With DFT (r2SCAN), we obtain for a Zn atom (bonded to 4 O; 2.53 Å from the defect) at interstitial H (charge -1; as a hydroxyl; nearest metals Zn at 2.4 Å, Zn at 2.5 Å, Zn at 2.6 Å, Zn at 2.6 Å and Zn at 2.8 Å) in amorphous Ga-Zn-O with Ga:Zn = 1:5 (remark: not checked against measurements; a learned potential made the glass; it may ionize in a larger cell; metals trap two of the electrons, and in HSE06 such forms are almost never as stable as charge +1; includes a lasting rearrangement of the glass; without the cell's charged background, about 0.2 eV higher per unit of positive charge; with the core hole its sign may differ) a Zn 1s binding energy shift in the initial-state approximation, relative to the Zn mean in the pristine film of 0.53 eV and a Zn 1s binding energy shift without final-state effects, relative to the same atom in the absence of the defect of 1.16 eV.